CrNi₅ (space group P6̄2m) was studied in r2SCAN (remark: doubtful), where its shear modulus (Hill average) equals 87.94 GPa, its Young's modulus (Hill average) equals 230.3 GPa, its elastic constant C11 equals 332.4 GPa, its elastic constant C12 equals 154.8 GPa, its elastic constant C13 equals 112.2 GPa and its elastic constant C33 equals 391.7 GPa. the Ti₄NiGaN₂ (112̄0) surface (space group P6̄m2) (t_film = 4.4 Å) was studied in PBEsol, where its density of states within about 0.2 eV of the Fermi level equals 0.612 states/eV per atom. Within HSE06, silver substituting for zinc (Ag_{Zn}) in K₄ZnSb₂ (space group R3̄m) (site fraction 1/4) is found to have a net spin moment of the cell of 1 μB and a largest spin moment on one atom of 0.229 μB. A neutral Cu-on-Pt antisite in Pt2CuGa (space group I4/mmm) (32-atom cell, from the pure elements) was studied in HSE06 (remark: doubtful: it includes the strain energy of another functional's geometry), where its formation energy equals 0.8 eV.